Task: estimate the r²SCAN result for orthorhombic Ag$_6$Ba$_3$Ga$_8$Pd$_2$Sr in Fmm2 (remark: doubtful: the cells may differ in a second way, such as a distortion that only some of them made, so their differences needn't come from the stated change).
Answer: energy of mixing from Ba2PdAg3Ga4 and Sr2PdAg3Ga4 in the P-4m2 structure -1.86 meV/atom